At the MACE-MPA-0 (machine-learned potential) level, the Ir-Rh-Al compound IrRhAl2 [P4/mmm] shows a ΔEf of -1.03 eV/atom.